DFT results

Calculations on Si(CH3)3(OH) on Mo(110) with r2SCAN+rVV10//rev-vdW-DF2 (remark: the same calculation in rev-vdW-DF2 missed its lab check) yield a binding energy to the surface (negative if bound) of -1.15 eV and a ΔE_form (ref. CH4(g), SiH4(g), H2O(g), H2(g)) of -1.32 eV.
With DFT (PBEsol), we obtain for substitutional Ti in face-centered cubic Rh (remark: this method missed its lab check) an isotropic elastic dipole (positive for lattice expansion) of 1.9 eV.
With HSE06 hybrid DFT, we obtain for interstitial O in InGaZnO4 (#10) (no cation disorder, net spin moment per supercell 1 μB in charge state -1 and 0 μB in charge state -2) (remark: one charge is never the lowest (negative U); such values missed their lab check) an emission linewidth at 0 K for hole capture by the -2 charge state of 0.39 eV.
With HSE06 ΔSCF on r2SCAN geometries, we obtain for a nitrogen–aluminum divacancy in 2H-AlN (charge 0, atom: Al with 4 N at 1.81 to 2.28 Å, 2.6 Å from the defect) (remark: such values missed their lab check, which had only other elements) an Al 2p core-level binding energy shift from the defect-free crystal of 0.78 eV.